First-principles data

1. ScPt on CdZnTe2(001): r²SCAN with HSE06 band edges (remark: this method failed its lab check) n-type Schottky barrier 0.52 eV, p-type Schottky barrier 0.96 eV
2. 3C-SiC(110) with a NbCo2Ga overlayer: r²SCAN with HSE06 band edges (remark: this method failed its lab check) n-type Schottky barrier 0.70 eV, p-type Schottky barrier 1.52 eV
3. Cmcm Y3Ge4(001) on R-3m KErTe2(0001): r²SCAN+rVV10 with HSE06 band edges (remark: this method failed a lab check: a barrier's change between two metals on one substrate; 4f levels left out) n-type Schottky barrier 1.84 eV, p-type Schottky barrier -0.19 eV
4. Ga2AsSb(001) with a Be overlayer: r²SCAN with HSE06 band edges (remark: this method failed a lab check: a barrier's change between two contacts on one III–V crystal; this method failed a lab check: a barrier's change between two nitrides or other such compounds on Si or Ge) n-type Schottky barrier 0.04 eV, p-type Schottky barrier 0.37 eV
5. tetragonal WB(001)/HfO2(100) [Pca2_1] Schottky contact: r²SCAN+rVV10 with HSE06 band edges (remark: this method failed a lab check: a barrier's change between two metals on one substrate) n-type Schottky barrier 1.87 eV, p-type Schottky barrier 4.17 eV
6. interfacial P_Si in the C49-TiSi2(010)/Si(001) contact, 1.69×10¹⁴ per cm²: HSE06 hybrid DFT (remark: an idealized interface; the same calculation in r2SCAN failed its lab check) barrier height for electrons (Φ_B,n) 0.62 eV, φ_B,p 0.53 eV
7. Sc5Sn3 on ZnO(000-1): r²SCAN with HSE06 band edges (remark: this method failed its lab check) n-type Schottky barrier -0.19 eV, p-type Schottky barrier 2.69 eV
8. Cd2SeTe(001) with a Ti2AlN overlayer: r²SCAN with HSE06 band edges (remark: this method failed a lab check: a barrier's change between two contacts on one III–V crystal; this method failed a lab check: a barrier's change between two nitrides or other such compounds on Si or Ge) n-type Schottky barrier -0.24 eV, p-type Schottky barrier 1.34 eV
9. amorphous Ca0.6Sr0.4O1 on GaN: r²SCAN with hybrid band edges (remark: a learned potential made the glass; this method failed a lab check: barrier for electrons) conduction band offset ΔE_c (positive if lower in GaN) 0.856 eV
10. SiGe(001) with a Nb5Te4 overlayer: r²SCAN with HSE06 band edges (remark: this method failed its lab check) n-type Schottky barrier 0.60 eV, p-type Schottky barrier 0.44 eV
11. ZnO(0001) with a LaNi3 overlayer: r²SCAN with HSE06 band edges (remark: this method failed its lab check) n-type Schottky barrier -0.52 eV, p-type Schottky barrier 3.02 eV
12. TaSi2 on Si(110), with segregated As: r²SCAN with HSE06 band edges (remark: this method failed its lab check) n-type Schottky barrier 0.35 eV, p-type Schottky barrier 0.77 eV